monoclinic (P21/c) ZrO2 with La on 12.5% of the cation sites and compensating vacancies on 3.12% of the O sites, with the dopants filling adjacent cation planes in turn, normal to the polar phase's a axis, variable-cell relaxation to zero stress, Zr28La4O62 supercell / HSE06 hybrid DFT (remark: not checked against measurements) / smallest of the three pseudocubic lattice parameters: 5.220 Å / intermediate pseudocubic lattice parameter: 5.222 Å / long-axis lattice parameter of the pseudocubic cell: 5.378 Å
substitutional chlorine impurity (Cl_O) in amorphous In-Ga-Zn-O of composition In:Ga:Zn = 1:1:2, averaged over 3 sites with the defect anion coordinated by 1 In and 2 Zn, E_F at the CBM, referenced to ½Cl2 and ½O2 / HSE06 hybrid DFT (remark: a learned potential made the glass; not checked against measurements) / E_f (q = +1): 1.67 eV
a-In–Ga–Zn–O with cation ratio In:Ga:Zn = 1:3:2, H atom (neighbours Zn at 1.65 Å (which has 3 O), Zn at 1.69 Å (3 O); nearest O at 2.53 and 2.63 Å) at interstitial H (charge -1; as H on metal; nearest metals Zn at 1.7 Å, Zn at 1.7 Å, Zn at 2.4 Å, Zn at 3.1 Å and In at 3.1 Å) / LAK on r²SCAN geometries (remark: such values missed their lab check, which had only other elements; a learned potential made the glass; usually not the lowest form at this charge) / ²H NMR quadrupolar coupling parameter C_Q: 0.086 MHz / asymmetry parameter of the nuclear quadrupole interaction: 0.11
amorphous SiO2 film surface with an areal OH density of 4.1/nm², reaction O-H* + Ru(PhEt)(Et-chd) → O-Ru(PhEt)(Et-chd·H)* (Ru(PhEt)(Et-chd) = (1-ethyl-1,4-cyclohexadiene)(ethylbenzene)ruthenium) at a full inhibitor layer of acetic acid (bound by AcOH + OH* → C2H3O2* + H2O; 3.4 per nm²), A = 1.45 nm², P = 10 Pa / transition-state theory on optB88-vdW//r²SCAN+rVV10 (remark: not checked against measurements; a spectator ligand has slipped on or left its metal; an unconfirmed saddle; one patch of a glass that a learned potential made; the slab has a lower form; with estimated vibrations) / log10 of the rate constant from the adsorbed state in s⁻¹ at 250 °C: -13.4
O vacancy with added NH near the interface of Si4O5N2 on Si(001), d_int = 0.3 Å (in a-Si4O5N2, from interface #1) / TASK (remark: one site in one model; one charge is only metastable; the passivant doesn't stay bonded at the defect; its rebonding leaves an atom further out short of a bond; the same calculation in HSE06 missed its lab check) / 0/-2 CTL with respect to the VBM of Si: 2.17 eV
amorphous InGaZnO4 of low density (4.75 g/cm³), O atom (bonded to 1 In, 1 Ga and 1 Zn at 1.84 to 2.12 Å), defect-free, quenched sample 4 / LAK on r²SCAN geometries (remark: such values missed their lab check; a learned potential made the glass) / ¹⁷O quadrupolar coupling constant C_Q: 4.01 MHz
single Sn_Si defect in the first atomic layer of Ni/Si-terminated NiSi(111), b < a < c setting / rev-vdW-DF2 / height h of Sn above the top atoms of the bare surface: 0.62 Å / off-site relaxation distance of tin: 0.68 Å / Sn–Ni nearest-neighbour distance: 2.66 Å / Sn–Si nearest-neighbour distance: 2.90 Å / Bader net atomic charge Q(Sn): 0.41 e / maximum host-atom displacement: 0.10 Å
gas-phase reaction [InMe2(SMe)]2 → 2 InMe2(SMe) / a collision-limit estimate on r²SCAN-D4//PBE0-D3(BJ) (remark: not checked against measurements) / upper-bound log10 k(p→∞) at 200 °C, with k in s⁻¹: 2.9 / upper-bound log10 k(p→∞) at 300 °C, with k in s⁻¹: 5.8 / upper-bound log10 k(p→∞) at 400 °C, with k in s⁻¹: 7.9